{"formula": "amorphous InGaZnO4", "case": "Zn atom (bonded to 4 O; 3.59 Å from the defect) at interstitial H (charge +1; as a hydroxyl; nearest metals In at 2.5 Å, Zn at 2.5 Å, Zn at 2.5 Å, Ga at 2.8 Å and Zn at 3.1 Å)", "xc": "r2SCAN meta-GGA", "remark": "not checked against measurements; a learned potential made the glass; without the cell's charged background, about 0.2 eV higher per unit of positive charge; with the core hole its sign may differ", "initial-state Zn 1s binding-energy shift (relative to its element's mean in the defect-free film) [eV]": 0.09, "initial-state Zn 1s binding-energy shift (relative to the same atom without the defect) [eV]": 0.05}
{"formula": "amorphous In-Ga-Zn oxide (In:Ga:Zn = 2:3:1)", "case": "Zn atom (neighbours O at 1.88, 1.92, 1.96 and 2.13 Å; nearest metal In at 3.03 Å), defect-free, quenched sample 4", "xc": "r2SCAN meta-GGA", "remark": "not checked against measurements; a learned potential made the glass", "initial-state Zn 1s binding-energy shift (relative to its element's mean in the defect-free film) [eV]": 0.13}
{"formula": "amorphous phase of In-Ga-Zn-O with 2:1:3 cation stoichiometry", "case": "Zn atom (bonded to 4 O; 2.40 Å from the defect) at an O vacancy (charge +2; the missing O was bonded to 2 Ga and 2 Zn; nearest metals Ga at 1.9 Å, Zn at 2.4 Å, Ga at 2.4 Å, Zn at 2.5 Å and Zn at 3.6 Å)", "xc": "r2SCAN meta-GGA", "remark": "not checked against measurements; a learned potential made the glass; includes a lasting rearrangement of the glass; without the cell's charged background, about 0.2 eV higher per unit of positive charge; with the core hole its sign may differ", "initial-state Zn 1s binding-energy shift (relative to its element's mean in the defect-free film) [eV]": -0.21, "initial-state Zn 1s binding-energy shift (relative to the same atom without the defect) [eV]": 0.44}
{"formula": "amorphous Ga-Zn mixed oxide with a molar Ga-to-Zn ratio of 1:2", "case": "Zn atom (bonded to 4 O; 3.38 Å from the defect) at an O vacancy holding two H (charge +2; as one H on metal and a hydroxyl; the missing O was bonded to 4 Zn; nearest metals Zn at 1.8 Å, Zn at 1.9 Å, Zn at 2.1 Å, Zn at 2.4 Å and Zn at 3.4 Å)", "xc": "r2SCAN meta-GGA", "remark": "not checked against measurements; a learned potential made the glass; without the cell's charged background, about 0.2 eV higher per unit of positive charge; with the core hole its sign may differ", "initial-state Zn 1s binding-energy shift (relative to its element's mean in the defect-free film) [eV]": -0.18, "initial-state Zn 1s binding-energy shift (relative to the same atom without the defect) [eV]": -0.17}
{"formula": "amorphous phase of In-Ga-Zn-O with 1:3:6 cation stoichiometry", "case": "Zn atom (bonded to 4 O; 3.71 Å from the defect) at an O vacancy (charge +2; the missing O was bonded to 1 Ga and 3 Zn; nearest metals Zn at 2.3 Å, Zn at 2.5 Å, Zn at 2.6 Å, Ga at 2.8 Å and Zn at 3.2 Å)", "xc": "r2SCAN meta-GGA", "remark": "not checked against measurements; a learned potential made the glass; includes a lasting rearrangement of the glass; without the cell's charged background, about 0.2 eV higher per unit of positive charge; with the core hole its sign may differ", "initial-state Zn 1s binding-energy shift (relative to its element's mean in the defect-free film) [eV]": -0.06, "initial-state Zn 1s binding-energy shift (relative to the same atom without the defect) [eV]": -0.04}
{"formula": "amorphous In-Zn mixed oxide with a molar In-to-Zn ratio of 1:1", "case": "Zn atom (bonded to 4 O; 3.97 Å from the defect) at an O vacancy (charge +2; the missing O was bonded to 1 In and 2 Zn; nearest metals Zn at 2.0 Å, In at 2.1 Å, Zn at 2.4 Å, Zn at 3.4 Å and Zn at 3.4 Å)", "xc": "r2SCAN meta-GGA", "remark": "not checked against measurements; a learned potential made the glass; includes a lasting rearrangement of the glass; without the cell's charged background, about 0.2 eV higher per unit of positive charge; with the core hole its sign may differ", "initial-state Zn 1s binding-energy shift (relative to its element's mean in the defect-free film) [eV]": -0.02, "initial-state Zn 1s binding-energy shift (relative to the same atom without the defect) [eV]": 0.22}
{"formula": "amorphous Ga-Zn mixed oxide with a molar Ga-to-Zn ratio of 1:1", "case": "Zn atom (bonded to 4 O and 1 H; to 4 O without the defect; 1.78 Å from the defect) at an O vacancy holding one H (charge +1; as H on metal; the missing O was bonded to 1 Ga and 2 Zn; nearest metals Zn at 1.6 Å, Zn at 1.9 Å, Ga at 2.8 Å, Ga at 3.2 Å and Ga at 3.4 Å)", "xc": "r2SCAN meta-GGA", "remark": "not checked against measurements; a learned potential made the glass; includes a lasting rearrangement of the glass; without the cell's charged background, about 0.2 eV higher per unit of positive charge; with the core hole its sign may differ", "initial-state Zn 1s binding-energy shift (relative to its element's mean in the defect-free film) [eV]": 0.29, "initial-state Zn 1s binding-energy shift (relative to the same atom without the defect) [eV]": 0.52}